DFT results

Crystal & Space group & Theory & Result \\
\hline
double perovskite Sr2AlTaO6 & Fm-3m & r²SCAN & hydrostatic pressure coefficient of the energy gap 8.5 meV/GPa; calculated derivative of the band gap with respect to ln V -1.60 eV; calculated hydrostatic deformation potential of the lowest direct gap (dE/d ln V) -1.60 eV; bulk modulus −V(∂P/∂V) 188 GPa \\
Cs$_3$LaSb$_2$Te$_6$ & C2/m & r2SCAN+rVV10 & occupied Sb 5s band center relative to the valence band maximum -8.15 eV; electron occupation of the 5p subshell per antimony atom 2.6; electron occupation of the 5s subshell per tellurium atom 1.8; occupied Te 5s band center relative to the valence band maximum -10.11 eV; electron occupation of the 5p subshell per tellurium atom 4.7; occupied Te 5p band center relative to the valence band maximum -1.46 eV \\
Na$_2$InSn$_2$Cl$_7$ & Imm2 & r2SCAN+rVV10 & Sn–Cl nearest-neighbor distance 2.55 angstrom; Na–Cl nearest-neighbor distance 2.75 angstrom; In–Cl nearest-neighbor distance 3.09 angstrom \\
CsLiBr2 & P4/nmm & r2SCAN+rVV10 & hydrostatic pressure coefficient of the energy gap 187 meV/GPa; calculated derivative of the band gap with respect to ln V -3.38 eV; calculated hydrostatic deformation potential of the lowest direct gap (dE/d ln V) -3.51 eV; bulk modulus −V(∂P/∂V) 18.0 GPa \\
Ta4GaSi & P4/mcc & r²SCAN & reflectance at a wavelength of 450 nm 50 %; reflectance at a wavelength of 550 nm 53 %; reflectance at a wavelength of 633 nm 53 %; reflectance at a wavelength of 650 nm 54 % \\
Ca$_6$Au$_2$P & P2$_1$/c & r²SCAN & N(E$_F$) 0.43 per eV per atom \\
Rb3OsO5 & Cmcm & r²SCAN & absolute local spin moment on Os including SOC 0.30 μ_B \\
NiPO4 & Cmcm, orthorhombic & HSE06 & magnitude of the largest Ni magnetic moment within atomic spheres 1.99 μ_B; magnitude of the largest O magnetic moment within atomic spheres 0.27 μ_B \\
ScGa$_2$AlS$_6$ & C2/c & r²SCAN & m* of holes at 14° from the a-axis 0.57 m₀; hole effective mass at 14° from the c* axis 2.3 m₀; hole effective mass along b 3.8 m₀ \\
Mn$_5$Al & Cmmm & r²SCAN & reflectance at a wavelength of 450 nm 49 %; reflectance at a wavelength of 550 nm 51 %; reflectance at a wavelength of 633 nm 54 %; reflectance at a wavelength of 650 nm 54 % \\
K3NaBe2F8 & P-3m1 & r²SCAN & average volume per atom 13.7 Å^3/atom \\
Sr3Pt2In3 & C2/m & r²SCAN & average volume per atom 28.6 Å^3/atom \\